Computed values

formula & case & functional & remark & result \\
\hline
reaction Co(CO)$_4$(g) + 2 SiH$_3$CH$_3$(g) → CoSi$_2$(s) + 4 CO(g) + 2 H$_2$(g) + 2 CH$_4$(g), per Co(CO)$_4$ consumed & - & rev-vdW-DF2 & this method missed its lab check, putting depositions too far uphill & E$_{elec}$(products) − E$_{elec}$(reactants) 0.08 eV; reaction free energy at 200 °C with each gas at 1 bar -2.82 eV; reaction free energy at 300 °C with each gas at 1 bar -3.39 eV; reaction free energy at 400 °C with each gas at 1 bar -3.95 eV \\
amorphous In-Ga-O with In:Ga = 1:1 & O atom (neighbours Ga at 1.88 Å (which has 4 O), Ga at 1.95 Å (5 O), In at 2.09 Å (5 O)), non-defective cell, melt-quench realization 5, spectrum broadened by 1 eV, photon energies calibrated using the experimental ZnO peak & LAK with a full core hole on r²SCAN geometries & not checked against measurements; a learned potential made the glass & O K-edge XAS peak cross-section (1st of 3 peaks) 1.30 Mb; peak absorption cross section at the oxygen K edge (2nd peak out of 3) 0.57 Mb; O K-edge XANES intensity at the top of peak 3 of 3 (as a cross section) 0.59 Mb \\